hexagonal LaFe<sub>3</sub>Al<sub>2</sub> (P6/mmm, no. 191) | r²SCAN | interband ε2 (3 eV) 12 | interband ε2 (5 eV) 6.4
CaCu5Ga2 (Immm) | r²SCAN | interband ε2 (3 eV) 6.1 | interband ε2 (5 eV) 6.2
monoclinic La<sub>6</sub>SbP<sub>2</sub>Se<sub>3</sub> (C2/m, no. 12) | r²SCAN+rVV10 | interband ε2 (3 eV) 5.6 | interband ε2 (5 eV) 7.5
tetragonal Y<sub>5</sub>Ru<sub>4</sub>Pt (P4/mmm, no. 123) | r²SCAN | interband ε2 (3 eV) 11 | interband ε2 (5 eV) 9.4
hexagonal PaCoGeH (P-6m2, no. 187) | r²SCAN | interband ε2 (0.5 eV) 27 | interband ε2 (0.75 eV) 13 | interband ε2 (1 eV) 16 | interband ε2 (1.25 eV) 25 | interband ε2 (1.5 eV) 33 | interband ε2 (2 eV) 28
orthorhombic CaPd<sub>2</sub>Ag<sub>10</sub> (Fmmm, no. 69) | r²SCAN | interband ε2 (0.5 eV) 91 | interband ε2 (0.75 eV) 51 | interband ε2 (1 eV) 22 | interband ε2 (1.25 eV) 13 | interband ε2 (1.5 eV) 11 | interband ε2 (2 eV) 7.2
hexagonal MgIrB (P-6m2, no. 187) | r²SCAN | interband ε2 (0.5 eV) 2.1 | interband ε2 (0.75 eV) 64 | interband ε2 (1 eV) 26 | interband ε2 (1.25 eV) 9.7 | interband ε2 (1.5 eV) 5.2 | interband ε2 (2 eV) 2.7
BaMgAg (Pnma) | r²SCAN | interband ε2 (3 eV) 6.4 | interband ε2 (5 eV) 2.9
La2Ru3 (Cmce) | r²SCAN | interband ε2 (0.5 eV) 84 | interband ε2 (0.75 eV) 49 | interband ε2 (1 eV) 40 | interband ε2 (1.25 eV) 36 | interband ε2 (1.5 eV) 32 | interband ε2 (2 eV) 28
BaNi2Sb2 (C2/m) | r²SCAN | interband ε2 (0.5 eV) 19 | interband ε2 (0.75 eV) 24 | interband ε2 (1 eV) 31 | interband ε2 (1.25 eV) 24 | interband ε2 (1.5 eV) 17 | interband ε2 (2 eV) 7.7
PdSe2 (Pa-3) | r²SCAN | interband ε2 (3 eV) 9.0 | interband ε2 (5 eV) 5.4
monoclinic Pd<sub>6</sub>Pt<sub>2</sub>Al (C2/m, no. 12) | r²SCAN | interband ε2 (0.5 eV) 118 | interband ε2 (0.75 eV) 62 | interband ε2 (1 eV) 43 | interband ε2 (1.25 eV) 33 | interband ε2 (1.5 eV) 27 | interband ε2 (2 eV) 18